Simulation summary

We ran HSE06 ΔSCF on r2SCAN+rVV10 geometries on an O atom (in Cl2MoO; bonded to Mo) of the adsorbed product of the step O-MoOCl3* + H → O-MoOCl2* + HCl (earlier: MoOCl4 binds at O-H and loses Cl as HCl) on SiO2(101) (α-cristobalite, single SiOH: 4.9 nm⁻²) (at a coverage of 0.61/nm²) (remark: its lab check passed, but had no case like this; the product may have lower forms) and found that its O 1s BE (vs. E_vac of the adsorbate-free surface, one-point calibration to experiment) is 537.44 eV and its O 1s core-level shift with respect to the substrate line is -0.51 eV.